With r²SCAN shifted to the HSE06 gap, we obtain for CaEu2V2O8 (R-3m) an ordinary index no at 589 nm (E ⊥ c) of 2.30 and a refractive index along the c axis at 589 nm of 3.19.

Calculations on Cr9Ru4 (R-3m, rhombohedral) with r2SCAN meta-GGA yield a mean atomic volume of 12.3 Å³/atom.

With r2SCAN meta-GGA, we obtain for θ-aluminum oxide a mean Bader basin volume V_Bader of Al of 3.4 Å^3 and a mean Bader basin volume V_Bader of O of 13.4 Å^3.

Calculations on Ba5Cr3O12F (P63) with r²SCAN+U yield a Ba 5p electron count per atom (filled states) of 5.9, a band center ε_5p − E_VBM of occupied Ba states of -12.18 eV, a Cr 3d electron count per atom (filled states) of 3.9, a band center ε_3d − E_VBM of occupied Cr states of -4.95 eV, an O 2p electron count per atom (filled states) of 4.9 and a band center ε_2p − E_VBM of occupied O states of -3.92 eV.

With r2SCAN meta-GGA, we obtain for Ag3Sn5P6 (I-43m, cubic) an Ag 4d electron count per atom (filled states) of 9.8, a band center ε_4d − E_VBM of occupied Ag states of -4.32 eV, a Sn 5s electron count per atom (filled states) of 1.4, a band center ε_5s − E_VBM of occupied Sn states of -7.57 eV, a Sn 5p electron count per atom (filled states) of 2.2 and a P 3p electron count per atom (filled states) of 3.7.

With r2SCAN meta-GGA, we obtain for LiSeF5 (Cc, monoclinic) a valence-band separation Ev1 − Ev2 of 0.00 eV.

With r2SCAN meta-GGA, we obtain for LaZn3In (Cmme, orthorhombic) an incompressibility of 73 GPa.

Calculations on cryolite-type sodium hexafluoromanganate(III) with r²SCAN+U yield an elastic tensor component C46 of 6.0 GPa.

With r²SCAN+SOC, we obtain for Ag3TeF7 (Cmc21, orthorhombic) a valence-band spin splitting of 33 meV, a VB spin-splitting coefficient α of 0.18 eV Å, a spin splitting of the conduction band of 29 meV and a spin-splitting coefficient α for conduction electrons of 0.12 eV Å.

Calculations on Cs3In2Cl7 (I4/mmm, tetragonal) with r²SCAN+rVV10 yield a mean Bader charge on cesium atoms of 0.88 e, a mean Bader charge on indium atoms of 1.26 e and a mean Bader charge on chlorine atoms of -0.74 e.

With r²SCAN+rVV10, we obtain for CsYMnSe3 (Cmcm, orthorhombic) a CBM effective mass of 2.50 mₑ.

Calculations on CoTcO4Cl (P-1, triclinic) with r²SCAN+U+rVV10 yield an electron density-of-states effective mass of 6.5 mₑ, an effective density of states at the conduction band edge at 300 K of 4.2e+20 cm^-3, a CB1–CB2 separation within the CBM spin channel of 0.01 eV, an energy offset to the CBM of the other spin channel of 0.09 eV, a hole eff. mass of 3.5 mₑ and a density-of-states mass md* for holes of 5.6 mₑ.